Calculated properties

## ordered PbHf₀.₅Ti₀.₅O₃ [I4mm]
DFT-r2SCAN results
D_calc: 9.15 g/cm3
decomposition energy (negative if stable): 26 meV/atom
E_coh: 6.01 eV per atom

## RaGa2S4 [Cccm]
DFT-r2SCAN results
volume: 27 Å³ per atom

## lithium strontium antimonide Li₄SrSb₂ [R-3m]
r2SCAN+rVV10 with independent particles and HSE06's gap, where absorption reaches 1 per μm results
remark: by direct transitions alone, 1.16 eV above the indirect gap
E(α = 1 μm⁻¹): 2.33 eV

## Co-Be compound CoBe₃ [I4/mmm]
DFT-r2SCAN results
magnetization M: 0.0 μB/atom

## KCu2F5 [Cmmm]
DFT-r2SCAN results
volume: 13 Å³ per atom

## nickel indium antimonide Ni₂InSb [P-6m2]
DFT-PBEsol results
room-temperature resistivity: 7 μΩ cm

## Zr-Pd compound ZrPd₅ [Cmmm]
DFT-r2SCAN results
magnetization M: 0.0 μB/atom

## BeSi₃P₂ [I-4m2]
DFT-r2SCAN results
enthalpy of formation: -0.3 eV per atom

## Zn₂OsC₆N₆ [Immm]
r2SCAN+rVV10 results
calculated band gap: 3.6 eV

## SbPS₄ [C2]
r2SCAN+D4 results
D_calc: 3.21 g/cm3
decomposition energy (negative if stable): 69 meV/atom

## lutetium nickel iridium boride Lu₃Ni₂Ir₄B₃ [C222]
r2SCAN, from the Fermi surface results
⟨ħω_p⟩: 2.58 eV

## BiIBrCl [Pnma]
r2SCAN+D3 results
largest principal effective mass of holes: 2.57 m_0
DOS effective mass md* for holes: 4.20 m_0
energy separation between the highest and second-highest valence bands at the VBM k-point: 0.00 eV
closest approach in energy of the top valence band to the next lower band around the VBM: 0.00 eV
limited DOS effective mass of electrons: 1.71 m_0

## Rb2GaBiH2 [Imm2]
r2SCAN+rVV10 with independent particles and r2SCAN+rVV10's gap, at long wavelengths results
Δn(ω→0) in the IPA: 0.689
static refractive index in the independent-particle approximation: 2.61

## KSb₃O₄I₂ [P1]
DFT-r2SCAN results
enthalpy of formation: -1.3 eV per atom

## BaSn2S2 [P-3m1]
r2SCAN+rVV10 results
magnetization M: 0.0 μB/atom

## Li3Sc(BO3)2 [P-1]
DFT-PBEsol results
enthalpy of formation: -2.6 eV per atom

## Y2WO6 [P2/c]
r2SCAN+rVV10 results
enthalpy of formation: -3.4 eV per atom
measured: formation enthalpy -2929 kJ/mol, or -3.373 eV/atom

## RbIO₃ [R3m]
DFT-r2SCAN results
maximum thickness-mode coupling k_t² for longitudinal bulk acoustic waves: 29.2 %
highest longitudinal piezoelectric charge constant: 24.6 pC/N
highest longitudinal piezoelectric stress constant: 1.07 C/m2
g33,max: 296.1 mV m/N
hydrostatic piezoelectric strain constant: 26.4 pC/N
maximum shear piezoelectric coefficient: 38.8 pC/N

## Li-Au-Ga compound Li₂AuGa [F-43m]
r2SCAN, from the optical spectrum results
plasma frequency ωp of the free electrons: 7.85 eV

## SrCaNF [R3m]
DD-r2SCANH with spin-orbit coupling results
DD-r2SCANH minimum direct gap minus fundamental gap: 0.02 eV

## AlNaSiS₄ [I-4]
DFT-r2SCAN results
maximum thickness-mode coupling k_t² for longitudinal bulk acoustic waves: 3.6 %
highest longitudinal piezoelectric stress constant: 0.33 C/m2

## Li-Ba-Pd compound Li₂BaPd₂ [P4/mmm]
DFT-r2SCAN results
r2SCAN electron-phonon resistivity at 300 K in the lowest-resistivity direction: 7.90 μΩ cm
resistivity ratio of the least conductive to the most conductive direction at the r2SCAN level: 2.52
Ziman resistivity ρe-ph at T = 77 K (r²SCAN): 2.33 μΩ cm
r2SCAN relative temperature coefficient of the electron-phonon resistivity, d(ln ρ)/dT, at 300 K: 0.365 % per K
electron transport lifetime τtr at 300 K (Drude model, r2SCAN): 25.9 fs
r2SCAN plasma frequency: 3.78 eV

## TaTe₂O₆Cl [P-1]
DFT-r2SCAN results
r2SCAN electronic dielectric constant: 4.58

## SrMgS4 [I422]
HSE06+D3 results
volume: 20 Å³ per atom